With B3LYP-D4/C-PCM, we obtain for the third transition state in the aqueous cleavage of the Zr-O bond of ZrF₃-OZr(OH)₃ (a cluster model of ZrO₂) by H₂O₂, with the O-O bond of H₂O₂ kept intact (3 further explicit waters, etchant at 1 mol/L, a path on which the metal first binds the new group; at this point: H transfer) a Zr–O(leaving group) distance of 2.271 Å and an absolute value of the imaginary frequency of 638 1/cm.
Calculations on the third intermediate in the aqueous cleavage of the Zr-O bond of Zr(OH)3-OSi(OH)3 (a cluster model of a silicate of Zr) by H2O2 (keeping its O-O bond) (3 further explicit waters, etchant at 1 mol/L, a path on which the metal first binds the new group; at this point: with the bond whole and a new group other than water on the metal) with B3LYP-D4/C-PCM yield a Zr–O(leaving group) distance of 2.065 Å.